crystal  system  theory  remark  segregation energy at the most favourable site relative to the corresponding bulk TiSi2 site, negative if bound [eV]
Cl replacing Si at the (101) twin boundary of C54-type TiSi2  1.24 at./nm² of solute, a < b < c  r2SCAN  not checked against measurements; the solute's site lies off the boundary plane  0.05